Calculated properties

crystal; space group; system; method; remark; result
monoclinic Mg3Zn3N4; P2/m; -; DFT-PBEsol; doubtful: it includes the strain energy of another functional's geometry; energy of formation -0.38 eV per atom
CuPt-ordered GaInP2; R3m; under biaxial strain of +0.75% in the (0001) plane; DFT-PBE; -; "lattice constant a 4.083 Å; lattice constant c 19.86 Å; density 4.282 g/cm³; mean distance to the nearest neighbour 2.440 Å; shortest distance from In to its first shell of neighbours 2.535 Å; longest distance from In to its first shell of neighbours 2.577 Å"